Ru2CeSi2 [I4/mmm], 99Ru Mössbauer spectrum / r2SCAN / isomer shift against Ru metal (Ru) -0.27 mm/s / quadrupole coupling (Ru) 0.36 mm/s / field gradient Vzz (Ru) 4.71 ×10²¹ V/m² / field gradient's asymmetry (Ru) 0.00
Ti3NiRu2 [P4/mmm], 99Ru Mössbauer spectrum / r2SCAN / isomer shift against Ru metal (Ru) 0.06 mm/s / quadrupole coupling (Ru) 0.02 mm/s / field gradient Vzz (Ru) 0.21 ×10²¹ V/m² / field gradient's asymmetry (Ru) 0.00
europium ruthenium rhodium germanide EuRuRhGe$_{2}$ [I$\bar{4}$m2, no. 119], 99Ru Mössbauer spectroscopy / r2SCAN / isomer shift against Ru metal (Ru) -0.48 mm/s / quadrupole coupling (Ru) 0.09 mm/s / field gradient Vzz (Ru) 1.18 ×10²¹ V/m² / field gradient's asymmetry (Ru) 0.00
Y-Zr-Ru-Ir compound YZrRuIr [P4mm, no. 99], 99Ru Mössbauer spectroscopy / r2SCAN / isomer shift against Ru metal (Ru) -0.11 mm/s / quadrupole coupling (Ru) 0.20 mm/s / field gradient Vzz (Ru) 2.60 ×10²¹ V/m² / field gradient's asymmetry (Ru) 0.00
calcium ruthenium zinc boride CaRu$_{2}$Zn$_{2}$B [P4/mmm, no. 123], 99Ru Mössbauer spectroscopy / r2SCAN / isomer shift against Ru metal (Ru) -0.34 mm/s / quadrupole coupling (Ru) 1.04 mm/s / field gradient Vzz (Ru) 13.4 ×10²¹ V/m² / field gradient's asymmetry (Ru) 0.56
Heusler compound CrRu$_{2}$Si, 99Ru Mössbauer spectroscopy / r2SCAN / isomer shift against Ru metal (Ru) -0.32 mm/s / quadrupole coupling (Ru) -0.01 mm/s / field gradient Vzz (Ru) -0.161 ×10²¹ V/m² / field gradient's asymmetry (Ru) 0.26
magnesium nickel ruthenium silicide MgNiRuSi [F$\bar{4}$3m, no. 216], 99Ru Mössbauer spectroscopy / r2SCAN / isomer shift against Ru metal (Ru) -0.43 mm/s / quadrupole coupling (Ru) 0.00 mm/s
La-Ru-Zn compound La$_{2}$RuZn [P2$_{1}$/m, no. 11], 99Ru Mössbauer spectroscopy / r2SCAN / isomer shift against Ru metal (Ru) 0.08 mm/s / quadrupole coupling (Ru) -0.52 mm/s / field gradient Vzz (Ru) -6.72 ×10²¹ V/m² / field gradient's asymmetry (Ru) 0.34
NiRuPt6 [C2/m], 99Ru Mössbauer spectrum / r2SCAN / isomer shift against Ru metal (Ru) -0.40 mm/s / quadrupole coupling (Ru) 0.17 mm/s / field gradient Vzz (Ru) 2.21 ×10²¹ V/m² / field gradient's asymmetry (Ru) 0.20
VRuIrAl [F-43m], 99Ru Mössbauer spectrum / r2SCAN / isomer shift against Ru metal (Ru) -0.30 mm/s / quadrupole coupling (Ru) 0.00 mm/s
Ce-Ru-Sn compound CeRuSn [C2/m, no. 12], 99Ru Mössbauer spectroscopy / r2SCAN / isomer shift against Ru metal (Ru) -0.49 mm/s / quadrupole coupling (Ru) 1.78 mm/s / field gradient Vzz (Ru) 23.0 ×10²¹ V/m² / field gradient's asymmetry (Ru) 0.10
Ru4InSb12 [Im-3], 99Ru Mössbauer spectrum / r2SCAN / isomer shift against Ru metal (Ru) -0.50 mm/s / quadrupole coupling (Ru) 0.41 mm/s / field gradient Vzz (Ru) 5.24 ×10²¹ V/m² / field gradient's asymmetry (Ru) 0.00
RuHCl5 [C2/c], 99Ru Mössbauer spectrum / r2SCAN+rVV10 / isomer shift against Ru metal (Ru) -0.41 mm/s / quadrupole coupling (Ru) 0.39 mm/s / field gradient Vzz (Ru) 4.99 ×10²¹ V/m² / field gradient's asymmetry (Ru) 0.52
Sc3RuIr2 [P-3m1], 99Ru Mössbauer spectrum / r2SCAN / isomer shift against Ru metal (Ru) -0.22 mm/s / quadrupole coupling (Ru) 0.02 mm/s / field gradient Vzz (Ru) 0.24 ×10²¹ V/m² / field gradient's asymmetry (Ru) 0.00
K2RuO3(OH)2 [P212121], 99Ru Mössbauer spectrum / r2SCAN / isomer shift against Ru metal (Ru) 0.36 mm/s / quadrupole coupling (Ru) -0.80 mm/s / field gradient Vzz (Ru) -10.4 ×10²¹ V/m² / field gradient's asymmetry (Ru) 0.52
lanthanum ruthenium silver carbide La$_{2}$RuAgC [P4/mmm, no. 123], 99Ru Mössbauer spectroscopy / r2SCAN / isomer shift against Ru metal (Ru) 0.04 mm/s / quadrupole coupling (Ru) -2.27 mm/s / field gradient Vzz (Ru) -29.3 ×10²¹ V/m² / field gradient's asymmetry (Ru) 0.00
Ni-Ru-Pt compound Ni$_{5}$RuPt$_{6}$ [Immm, no. 71], 99Ru Mössbauer spectroscopy / r2SCAN / isomer shift against Ru metal (Ru) -0.29 mm/s / quadrupole coupling (Ru) -0.05 mm/s / field gradient Vzz (Ru) -0.67 ×10²¹ V/m² / field gradient's asymmetry (Ru) 0.55
W-Ru-Ir compound WRuIr$_{2}$ [Ama2, no. 40], 99Ru Mössbauer spectroscopy / r2SCAN / isomer shift against Ru metal (Ru) -0.09 mm/s / quadrupole coupling (Ru) -0.35 mm/s / field gradient Vzz (Ru) -4.57 ×10²¹ V/m² / field gradient's asymmetry (Ru) 0.03
Ca2Ru2Ga2C [C2/m], 99Ru Mössbauer spectrum / r2SCAN / isomer shift against Ru metal (Ru) -0.16 mm/s / quadrupole coupling (Ru) 0.46 mm/s / field gradient Vzz (Ru) 5.94 ×10²¹ V/m² / field gradient's asymmetry (Ru) 0.63
Sc-Ru-Pd-Ga compound Sc$_{4}$Ru$_{2}$PdGa [R$\bar{3}$m, no. 166], 99Ru Mössbauer spectroscopy / r2SCAN / isomer shift against Ru metal (Ru) 0.01 mm/s / quadrupole coupling (Ru) -0.11 mm/s / field gradient Vzz (Ru) -1.37 ×10²¹ V/m² / field gradient's asymmetry (Ru) 0.00
strontium indium ruthenium oxide Sr$_{10}$InRu$_{4}$O$_{20}$ [I4/m, no. 87], 99Ru Mössbauer spectroscopy / r2SCAN / isomer shift against Ru metal (Ru) -0.19 mm/s / quadrupole coupling (Ru) 0.27 mm/s / field gradient Vzz (Ru) 3.48 ×10²¹ V/m² / field gradient's asymmetry (Ru) 0.40
potassium nickel ruthenium chloride KNiRuCl$_{6}$ [P312, no. 149], 99Ru Mössbauer spectroscopy / r2SCAN+rVV10 / isomer shift against Ru metal (Ru) -0.64 mm/s / quadrupole coupling (Ru) -1.54 mm/s / field gradient Vzz (Ru) -19.9 ×10²¹ V/m² / field gradient's asymmetry (Ru) 0.24
MgRuIrSi [F-43m], 99Ru Mössbauer spectrum / r2SCAN / isomer shift against Ru metal (Ru) -0.55 mm/s / quadrupole coupling (Ru) 0.00 mm/s
lithium ruthenium hydride Li$_{6}$RuH$_{8}$ [Fm$\bar{3}$m, no. 225], 99Ru Mössbauer spectroscopy / r2SCAN / isomer shift against Ru metal (Ru) -0.30 mm/s / quadrupole coupling (Ru) 0.00 mm/s
Sc4RuGa [P4/mmm], 99Ru Mössbauer spectrum / r2SCAN / isomer shift against Ru metal (Ru) -0.07 mm/s / quadrupole coupling (Ru) 0.22 mm/s / field gradient Vzz (Ru) 2.78 ×10²¹ V/m² / field gradient's asymmetry (Ru) 0.00
ytterbium cobalt ruthenium oxide Yb$_{2}$CoRuO$_{6}$ [P$\bar{1}$, no. 2], 99Ru Mössbauer spectroscopy / r2SCAN / isomer shift against Ru metal (Ru) -0.12 mm/s
lutetium ruthenium oxide Lu$_{5}$Ru$_{2}$O$_{12}$ [C2/m, no. 12], 99Ru Mössbauer spectroscopy / r2SCAN / isomer shift against Ru metal (Ru) -0.08 mm/s / quadrupole coupling (Ru) -1.36 mm/s / field gradient Vzz (Ru) -17.6 ×10²¹ V/m² / field gradient's asymmetry (Ru) 0.66
Sc-Hf-Ru-Zn compound ScHfRuZn [P4mm, no. 99], 99Ru Mössbauer spectroscopy / r2SCAN / isomer shift against Ru metal (Ru) -0.01 mm/s / quadrupole coupling (Ru) 0.15 mm/s / field gradient Vzz (Ru) 1.98 ×10²¹ V/m² / field gradient's asymmetry (Ru) 0.00
La-Ru-Au compound La$_{6}$RuAu$_{5}$ [Immm, no. 71], 99Ru Mössbauer spectroscopy / r2SCAN / isomer shift against Ru metal (Ru) 0.14 mm/s / quadrupole coupling (Ru) 0.03 mm/s
VRuAs [F-43m], 99Ru Mössbauer spectrum / r2SCAN / isomer shift against Ru metal (Ru) -0.15 mm/s / quadrupole coupling (Ru) 0.00 mm/s
La3RuSn [P-1], 99Ru Mössbauer spectrum / r2SCAN / isomer shift against Ru metal (Ru) -0.09 mm/s / quadrupole coupling (Ru) -1.04 mm/s / field gradient Vzz (Ru) -13.4 ×10²¹ V/m² / field gradient's asymmetry (Ru) 0.83
V-Ru-Ir compound V$_{6}$RuIr$_{5}$ [Cmmm, no. 65], 99Ru Mössbauer spectroscopy / r2SCAN / isomer shift against Ru metal (Ru) 0.05 mm/s / quadrupole coupling (Ru) 0.45 mm/s / field gradient Vzz (Ru) 5.84 ×10²¹ V/m² / field gradient's asymmetry (Ru) 0.24